First-principles data

## NH2 adlayer on Al-terminated Ni2Al3(10-11), simulation cell of 1.21 nm² in the surface plane
rev-vdW-DF2 results
WF at 0.8 per nm²: 3.59 eV
average QTAIM (Bader) charge per adsorbate at 0.8 nm⁻²: -0.87 e
WF at 4.1 per nm²: 2.82 eV
average QTAIM (Bader) charge per adsorbate at 4.1 nm⁻²: -0.89 e
WF at 5.8 per nm²: 2.67 eV
average QTAIM (Bader) charge per adsorbate at 5.8 nm⁻²: -0.89 e

## OsSi (osmium monosilicide) [Pm-3m, No. 221], free-standing (100) nanofilm (thickness 1.91 nm), 13 atomic layers, symmetric Si termination
PBEsol on rescaled r2SCAN geometries results
remark: this method missed its lab check on elements' work functions
work function: 5.26 eV

## Nb (columbium) [Im-3m, No. 229], free-standing (110) nanofilm (thickness 0.7 nm), 3 layers of atoms, upper face decorated with ordered nitrogen adatoms at an areal density of 6.4 nm⁻²
PBEsol on rescaled r2SCAN geometries results
remark: this method missed its lab check on elements' work functions
mean work function φ (upper and lower surfaces): 4.59 eV

## AlF/Ir(100), simulation cell of 1.19 nm² in the surface plane
rev-vdW-DF2 results
WF at 13.4 per nm²: 5.26 eV
average QTAIM (Bader) charge per adsorbate at 13.4 nm⁻²: 1.36 e

## NbSi2 (niobium disilicide) [P6_222, No. 180], free-standing (10-11) nanofilm (thickness 0.43 nm), 11-layer slab, Si-terminated on both sides, outermost Si–Si interlayer spacing 0.67 Å before relaxation
r2SCAN meta-GGA results
remark: this method missed its lab check on elements' work functions; the relaxation wasn't fully converged; magnetic here, unlike the bulk, perhaps spuriously
work function: 4.88 eV

## initially bare NiSi(010), in the setting Pnma, whose b is the shortest axis, after adsorbing 10.6 S per nm², 1.13 nm² cell
RPBE//r2SCAN+rVV10 results
remark: a rebuilt layer, which a real surface needn't reach; the starting surface has a lower form
work function: 5.24 eV
change in surface work function compared with the surface before modification: 0.69 eV

## initially bare Rh(111), after adsorbing 16.1 Br per nm², 0.75 nm² cell
RPBE//r2SCAN+rVV10 results
remark: a rebuilt layer, which a real surface needn't reach; r2SCAN+rVV10 missed its lab check on level shifts; r2SCAN+rVV10's magnetism here may be an artefact
work function: 6.40 eV
change in surface work function compared with the surface before modification: 1.41 eV

## an adlayer of C2H5 on Al-terminated NiAl(100), 1.0 nm² cell
rev-vdW-DF2 results
WF at 5.0 per nm²: 4.01 eV
average QTAIM (Bader) charge per adsorbate at 5.0 nm⁻²: -0.74 e
WF at 6.0 per nm²: 3.94 eV
average QTAIM (Bader) charge per adsorbate at 6.0 nm⁻²: -0.73 e
WF at 7.0 per nm²: 3.94 eV
average QTAIM (Bader) charge per adsorbate at 7.0 nm⁻²: -0.72 e

## initially bare Ag(100), after adsorbing 0.8 O per nm², 1.33 nm² cell
rev-vdW-DF2//r2SCAN+rVV10 results
remark: r2SCAN+rVV10 missed its lab check on level shifts
work function: 4.68 eV
change in surface work function compared with the surface before modification: 0.15 eV

## Nb3Al [Pm-3n], free-standing 0.46 nm thick (100) film, 3 atomic layers, both faces Al/Nb-terminated
PBEsol on rescaled r2SCAN geometries results
remark: this method missed its lab check on elements' work functions
work function: 4.22 eV

## Cu2Al3 [P-3m1, No. 164], free-standing (10-10) nanofilm (thickness 1.84 nm), 16 atomic layers, symmetric Al termination
r2SCAN meta-GGA results
remark: this method missed its lab check on elements' work functions
work function: 4.38 eV

## single Ca atom on suspended single-layer 1H-NbS2 with one V_S in the top face, adatom arriving from the upper side, at its relaxed position, 47-atom periodic layer
rev-vdW-DF2 results
work function of the face carrying the atom: 4.68 eV

## Ni (nickel) [Fm-3m, No. 225], free-standing (111) nanofilm (thickness 1.4 nm), 7-layer slab
DFT (PBEsol) results
remark: this method missed its lab check on elements' work functions
work function: 5.22 eV

## TiSi2 [Fddd], free-standing 1.07 nm thick (001) film, with a the shortest axis and c the longest, 5 atomic layers, with 5.1 Cl atoms/nm² adsorbed in an ordered layer on the top face
RPBE on rescaled r2SCAN geometries results
remark: this method missed its lab check on elements' work functions
mean work function φ (upper and lower surfaces): 4.54 eV

## AuAl2 (gold dialuminide) [Fm-3m, No. 225], freestanding NW (wire axis ∥ [100], D = 1.17 nm), modeled as a periodic Al24Au12 cell of 36 atoms
PBEsol on rescaled r2SCAN geometries results
remark: this method missed its lab check on elements' work functions; partly reconstructed from the ideal cut
work function: 4.49 eV

## TaN (tantalum(III) nitride) [Fm-3m, No. 225], freestanding NW (wire axis ∥ [110], D = 0.59 nm), modeled as a periodic Ta4N4 cell of 8 atoms
RPBE on rescaled r2SCAN geometries results
remark: this method missed its lab check on elements' work functions
work function: 3.85 eV